At the r2SCAN level, orthorhombic CuScSi (Pnma) shows a density of 4.87 g/cm³, an energy above competing phases of -51 meV/atom, a cohesive energy of 4.89 eV/atom and a states at Fermi level of 0.30 per eV per atom. When it is measured, the density is 4.81 g/cm³ (TiNiSi type, X-ray density, X-ray diffraction).

According to r2SCAN+rVV10, trigonal Br₂MgPtTe₂ (P-3m1) has a density of 6.46 g/cm³, an energy above competing phases of 25 meV/atom, a cohesive energy of 3.69 eV/atom and a states at Fermi level of 0.15 per eV per atom.

According to r2SCAN, Mo3CrCo2B4 (C2) has a density of 8.46 g/cm³, an energy above competing phases of 36 meV/atom, a cohesive energy of 5.85 eV/atom and a states at Fermi level of 0.52 per eV per atom.

According to r2SCAN, tetragonal EuRu₂Sb₂ (I4/mmm) has a density of 9.00 g/cm³, an energy above competing phases of 45 meV/atom, a cohesive energy of 4.49 eV/atom and a states at Fermi level of 0.47 per eV per atom.